Calculated properties

r2SCAN+rVV10 gives CsRbAuTl2In4 (P4/nmm, tetragonal) a shear modulus μ of 11 GPa and a Young's modulus (Y) of 28 GPa. PBEsol gives NaScZr2N4 (R-3m, rhombohedral) a net spin moment of 0.00 μB per atom.